[PBEsol (partly with r²SCAN force constants) + T-matrix and Boltzmann transport] 3C-SiC [F-43m], Mg on Si's site, charge -2, no free-carrier scattering (remark: the same calculation in r2SCAN missed its lab check on dopants that give free carriers; the defect's scattering is probably a little low; may not be converged in the phonon mesh): critical defect concentration for a 10% drop in κL at 300 K = 1.3e+19 per cm³, critical defect concentration for a 50% drop in κL at 300 K = 2.9e+20 per cm³